| Compound | Space group | Case | Theory | Remark | Result |
|---|---|---|---|---|---|
| β-Si3N4 | P63/m | As on N's site, charge -1, spin 1/2, on the N site with 3 Si at a mean 1.74 Å, about C1 symmetry, nucleus: Si with 4 N at 1.73 to 1.76 Å, 3.17 Å from the atom with the most spin | HSE06 | this charge is never the stable one; the isotropic part lacks core polarization | smallest-magnitude principal value of the ²⁹Si hyperfine tensor -78.0 MHz; ²⁹Si hyperfine parameter A_2 (principal values ordered by magnitude) -78.3 MHz; largest-magnitude principal component of A(²⁹Si) -89.1 MHz |
| an adlayer of Me-amd on Al-terminated θ-CuAl2(001) | - | 1.46 nm² cell, Me-amd: N,N'-dimethylacetamidinate | RPBE//rev-vdW-DF2 | not checked against measurements; the surface itself rearranges | Ē_f per adsorbate (θ = 4.1 nm⁻², zero of energy: CH4(g), NH3(g), H2(g)) 5.65 eV |
| periodic (110) heterostructure of alternating SrTiO3 and BaZrO3 perovskite layers | - | alternating 2 and 2 cation layers, zero stress, space group P2, pseudocubic axes with a ≤ b | PBEsol | the same calculation in PBEsol on the r2SCAN+rVV10 structure missed its lab check | a-axis high-frequency permittivity ε_∞ 5.36; ion-clamped dielectric constant along b 5.39; electronic (ion-clamped) permittivity along c 4.99 |
| slab model of the monoclinic Hf0.5Zr0.5O2 (-101) surface (P21/c, free-standing, 8 cation layers) | - | alternately stacked Hf and Zr planes, NH replacing O at a coverage of 3 per 35 Å² cell on each face | HSE06 on r²SCAN+rVV10 geometries | not checked against measurements; sensitive to the arrangement of H; the k-mesh can miss a band edge | average ionization potential of the two surfaces 5.34 eV; electron affinity χ (two-surface average) 0.78 eV; computed band gap (counting any surface states) 4.57 eV |
| aqueous oxidation of the Si-Si bond of SiH(SiH3)2-SiH3 (a cluster model of silicon) by H2O2 with H3O⁺ | - | +3 explicit H2O, [preassociated etchant] = 1 M, one-step oxidation | ωB97M-V/SMD//B3LYP-D4 | this method missed its lab check | gas-phase electronic energy component of the Gibbs free energy of activation at 25 °C 35.3 kJ mol⁻¹; solvation part of ΔG_act (continuum model, T = 25 °C) 56.8 kJ mol⁻¹; ΔZPE‡ at 25 °C -2.5 kJ mol⁻¹; thermal enthalpy term in the activation free energy at 25 °C 0.5 kJ mol⁻¹; activation entropy term −TΔS‡ at 25 °C 52.3 kJ mol⁻¹ |
| non-crystalline Ga-Zn oxide of metal composition Ga:Zn = 1:5 | - | Zn atom (neighbours O at 1.92, 1.98 and 2.02 Å; H at 1.72 Å; nearest metal Ga at 2.96 Å; 1.72 Å from the defect) at an O vacancy holding one H (charge 0; as H on metal; the missing O was bonded to 1 Ga and 3 Zn; nearest metals Ga at 1.7 Å, Zn at 2.0 Å, Zn at 2.0 Å, Zn at 2.2 Å and Zn at 3.1 Å) | LAK on r²SCAN geometries | a learned potential made the glass; this form is never the stable one in HSE06 | s-like net spin within the atom's PAW radius 0.002 electrons; l = 1 projected spin population in the atom's PAW augmentation sphere 0.005 electrons; d-orbital spin population in the atom's PAW sphere 0.004 electrons |
| Nb | Im-3m | - | r2SCAN | not checked against measurements | bulk ballistic conductance per unit area along [100] at 300 K 1.91 ×10¹⁵ S/m² |
| Ti-substituted Pca2₁ HfO2, 9.38% of cation sites | - | zero stress, single Hf29Ti3O64 SQS, single domain, axis 1 ∥ long axis, axis 3 ∥ P (fluorite reference) | PBEsol | not checked against measurements | e33 -1.99 C/m²; e31 -3.13 C/m²; e32 -2.20 C/m²; e15 -0.53 C/m²; e24 0.64 C/m² |